DFT results

crystal & space group & system & method & remark & result \\
\hline
ZrTaSiPb & Pmmm & external pressure of 12 GPa & DFT (LDA) & - & density of states within about 0.2 eV of the Fermi energy 0.513 states/eV per atom \\
NiCoSi2 & Pmc2_1 & biaxial ε∥ = -0.8%, (001) plane & DFT (PBE) & - & density of states within about 0.2 eV of the Fermi energy 0.343 states/eV per atom \\
dicobalt arsenide & P4/nmm & - & DFT (PBEsol) & - & density of states within about 0.2 eV of the Fermi energy 1.268 states/eV per atom; spin polarisation of the electronic states near the Fermi level -58.85 %; maximum spin magnetic moment on a single atom 0.563 μB \\
AlB3N2P2 & P3m1 & - & DFT (r2SCAN) & - & density of states within about 0.2 eV of the Fermi energy 0.214 states/eV per atom \\
Bi2Ni & C2/m & biaxial ε∥ = -1.6%, (001) plane & DFT (PBEsol) & - & density of states within about 0.2 eV of the Fermi energy 0.485 states/eV per atom \\
1T-niobium ditelluride & P-3m1 & biaxial ε∥ = +3%, (0001) plane & PBE+D3(BJ) & - & density of states within about 0.2 eV of the Fermi energy 0.689 states/eV per atom; mean Fermi speed 4.189 10⁵ m/s; strain energy per atom 17.28 meV per atom; mean in-plane stress σ∥ (positive = tensile) 3.506 GPa \\
SnTaSr2O6 & P4/mmm & - & DFT (PBE) & doubtful & density of states within about 0.2 eV of the Fermi energy 0.168 states/eV per atom \\
LaNbInC & P63mc & - & WC & - & density of states within about 0.2 eV of the Fermi energy 0.740 states/eV per atom \\
CoFe4 & R-3m & - & BLYP & - & density of states within about 0.2 eV of the Fermi energy 0.506 states/eV per atom; spin polarisation of the electronic states near the Fermi level -11.84 %; maximum spin magnetic moment on a single atom 2.570 μB \\
Sn3Ge2C & P3m1 & biaxial ε∥ = -1.2%, (0001) plane & rev-vdW-DF2 & - & density of states within about 0.2 eV of the Fermi energy 0.290 states/eV per atom; strain energy per atom 3.212 meV per atom; mean in-plane stress σ∥ (positive = tensile) -1.638 GPa \\
WTaC2 & P4/mmm & biaxial ε∥ = +2.4%, (001) plane & DFT (PBE) & - & density of states within about 0.2 eV of the Fermi energy 0.409 states/eV per atom; mean Fermi speed 8.314 10⁵ m/s; mean in-plane stress σ∥ (positive = tensile) 18.09 GPa \\
Cu3Ru3Sc2C2 & P-4m2 & - & DFT (r2SCAN) & - & density of states within about 0.2 eV of the Fermi energy 0.311 states/eV per atom \\
TiTaMo2 & Imm2 & - & DFT (PBEsol) & - & density of states within about 0.2 eV of the Fermi energy 0.853 states/eV per atom; mean Fermi speed 4.351 10⁵ m/s \\
Sn3Ge4Si3 & Cm & biaxial ε∥ = -1%, (001) plane & DFT (PBEsol) & - & density of states within about 0.2 eV of the Fermi energy 0.094 states/eV per atom; strain energy per atom 2.058 meV per atom; mean in-plane stress σ∥ (positive = tensile) -1.227 GPa \\
Sn2Cu3Ni3 & Pm & - & WC & - & density of states within about 0.2 eV of the Fermi energy 0.480 states/eV per atom \\
Fe2RuBiO6 & R3 & sheared by +5.4% between the [0001] and [1-100] axes & DFT (PBE) & - & density of states within about 0.2 eV of the Fermi energy 0.467 states/eV per atom; spin polarisation of the electronic states near the Fermi level -85.95 %; maximum spin magnetic moment on a single atom 3.616 μB; strain energy per atom 2.169 meV per atom; shear stress σs 1.600 GPa \\